Computed values

Within r2SCAN, a (100)-oriented surface of WGeSi in I4mm (9.8 Å thick film) is found to have an electronic density of states near the Fermi level (within about 0.2 eV) of 0.554 states/eV per atom.

Within PBEsol, a (001)-oriented surface of ZrNb$_2$CN$_2$ in I4/mmm (6.7 Å thick film) is found to have an electronic density of states near the Fermi level (within about 0.2 eV) of 0.328 states/eV per atom.

Within BLYP, a (100)-oriented surface of Hf$_2$Pd in I4/mmm (4.9 Å thick film) is found to have an electronic density of states near the Fermi level (within about 0.2 eV) of 0.970 states/eV per atom.

Within r2SCAN, a (10$\bar{1}$0)-oriented surface of AgZn$_2$ in P6$_3$/mmc (13.1 Å thick film) (remark: doubtful) is found to have an electronic density of states near the Fermi level (within about 0.2 eV) of 0.321 states/eV per atom.